{"formula": "reaction CHC(O)CHC(CH)O* + O* → CHC(O)CC(CH)O* + OH* on the Ir(100) surface", "xc": "harmonic transition-state theory on optB88-vdW//rev-vdW-DF2", "remark": "the same calculation in rev-vdW-DF2 missed its lab check on barriers", "log10 of the forward rate coefficient in s⁻¹ per surface site at 200 °C, for unit coverages of the reactants": -3.1, "log10 of the forward rate coefficient in s⁻¹ per surface site at 300 °C, for unit coverages of the reactants": -0.2, "log10 of the forward rate coefficient in s⁻¹ per surface site at 400 °C, for unit coverages of the reactants": 1.7, "log10 kb (s⁻¹ per site, unit coverages) at 300 °C": -5.5}
{"formula": "reaction chd* → cyclo[CH2CHCHCHCHCH]* + H* on Rh(111) precovered with 1.9 (MeCp) per nm²", "case": "1.57 nm² cell, chd: 1,3-cyclohexadiene", "xc": "harmonic transition-state theory on optB88-vdW//rev-vdW-DF2", "remark": "the same calculation in rev-vdW-DF2 missed its lab check on clean surfaces' barriers; the saddle is mainly another motion than the bond's breaking; may be too fast, as any rise to the separated fragments isn't counted", "lg(k_fwd/s⁻¹) at 200 °C": 8.8, "lg(k_fwd/s⁻¹) at 300 °C": 9.6, "lg(k_fwd/s⁻¹) at 400 °C": 10.1}
{"formula": "surface reaction HCHO_ads → CH2_ads + O_ads on Ru(0001) with 2.9 × 10¹⁴ cm⁻² of preadsorbed CH2CHCH2", "case": "slab cell with a surface area of 1.02 nm²", "xc": "harmonic transition-state theory on r2SCAN+rVV10//rev-vdW-DF2", "remark": "the same calculation in rev-vdW-DF2 missed its lab check on clean surfaces' barriers", "lg(k_fwd/s⁻¹) at 200 °C": 2.2, "lg(k_fwd/s⁻¹) at 300 °C": 4.1, "lg(k_fwd/s⁻¹) at 400 °C": 5.5, "log10 kb (s⁻¹ per site, unit coverages) at 300 °C": -5.7}
{"formula": "elementary step Mo(cyclo[CCHCHCHCH])(CH2CHCH2)(CO)2(ads) → Mo(CH2CHCH2)(CO)2(ads) + cyclo[CCHCHCHCH](ads) on the Mo(321) surface", "xc": "harmonic transition-state theory on RPBE//rev-vdW-DF2", "remark": "an adsorbate's ring lies on the surface, and has nearly left its metal; the saddle has no imaginary mode on a rigid slab", "lg(k_fwd/s⁻¹) at 200 °C": 8.6, "lg(k_fwd/s⁻¹) at 300 °C": 9.4, "lg(k_fwd/s⁻¹) at 400 °C": 9.9}